First-principles data

Q: What does r2SCAN meta-GGA give for cadmium(II) telluride (CdTe) (space group F-43m) (in compression along [111], other stresses relaxed) (remark: past the first instability in r2SCAN)?
A: The minimum Christoffel stiffness over all directions and polarizations (26% strain in compression) is -1.6 GPa.